Crystal & Space group & Case & Functional & ΔE_sub [eV] \\
\hline
monoclinic Cs₂I₄InRb & No. 10 & Mg substitutional on In, substituted fraction x = 1/4 & HSE & 0.70 \\